Computed values

Compound & Space group & Case & Functional & Remark & Result \\
\hline
AsGa & - & S_As-V_Ga complex, charge -2, C3v symmetry, local vibrational mode: the only one, 2-fold degenerate & DFT (r2SCAN) & may lie within the host's longitudinal optical band & vibrational frequency in the harmonic approximation 298 cm⁻¹; ω_harm (64-site cell, 1 k-point) 300 cm⁻¹; ω_harm (³²S → ³⁴S at the defect S atom) 292 cm⁻¹ \\
OH-terminated α-cristobalite SiO2(101) with 4.9 single Si-OH groups per nm² & - & band of the bend of OH bonded to Si (the higher in wavenumber of 2 such; one mode per cell) at the reacting site after the step Ru(chd)(CO)3 → Ru(chd)(CO)2* + CO (chd = 1,3-cyclohexadiene), A_cell = 1.6 nm² & DFT (PBEsol) & such values missed their lab check in r2SCAN+rVV10; the product may have lower forms & vibrational frequency in the harmonic approximation 983 cm⁻¹ \\
Ru(0001), with a quarter layer of O in hcp hollows (2×2) & - & band of the skeletal bend at CH bonded to two C and Ru (mixed with the antisymmetric Ru-C stretch of CH bonded to two C and Ru; 3 modes per cell) at the reacting site after the step RuCp2 → C10H9Ru* + H* (RuCp2 dissociates at a C-H bond of a ring), 1.0 nm² cell & r²SCAN+rVV10 & such values missed their lab check in r2SCAN+rVV10; the product may have lower forms & mean harmonic wavenumber weighted by IR intensity 596 cm⁻¹; harmonic frequency ω of the deuterated analog (D for H) 525 cm⁻¹ \\
hydroxylated monoclinic HfO2(-111) with terminal and bridging OH densities of 2.3 and 2.3 nm⁻² respectively & - & band of the bend of OH bonded to two Hf (mixed with the bend of CH bonded to two C and Hf; one mode per cell) at the reacting site after the step O-H* + HfCp2Cl2 → O-Hf(C5H5)2Cl* + HCl, A_cell = 1.3 nm² & r²SCAN+rVV10 & such values missed their lab check in r2SCAN+rVV10; the product may have lower forms & vibrational frequency in the harmonic approximation 987 cm⁻¹; harmonic frequency ω of the deuterated analog (D for H) 710 cm⁻¹ \\
AlN(10-10), with one NH2 on each top Al and one H on each top N & - & band of the torsion of NH2 bonded to Al (mixed with the wag of NH2 bonded to Al; rock of NH2 bonded to Al; one mode per cell) at the reacting site before the step N-H* + HfCl4 → N-HfCl3* + HCl, 0.9 nm² cell & DFT (PBEsol) & less sure, as it couples to atoms that were held & vibrational frequency in the harmonic approximation 620 cm⁻¹ \\
cubic AsB & F-43m, #216 & Be_B-H_i complex, charge 0, Cs symmetry, local vibrational mode: the highest of 5, mainly a stretch of Be-H & PBEsol at r²SCAN's lattice & - & ω_harm (64-site cell, 1 k-point) 1825 cm⁻¹ \\
bare Ir(111) & - & band of the skeletal bend at N bonded to two C and two Ir (mixed with the skeletal bend at Ir bonded to 9 Ir and N; the 3rd highest in wavenumber of 3 such; one mode per cell) at the reacting site before the step SiMe3* → SiMe2* + Me* (earlier: SiMe3(NMe2) dissociates at its bond to NMe2), 1.0 nm² cell & DFT (PBEsol) & such values missed their lab check in r2SCAN+rVV10 & vibrational frequency in the harmonic approximation 332 cm⁻¹ \\
beta-Si3N4 & P63/m & Mg on Si's site next to Ti on Si's site, charge -1, C1 symmetry, local vibrational mode: the 3rd highest of 4, mostly of atoms other than the defect's Mg, in a phonon gap & HSE06 at r²SCAN's lattice & its lab check passed, but had no case like this & vibrational frequency in the harmonic approximation 791 cm⁻¹ \\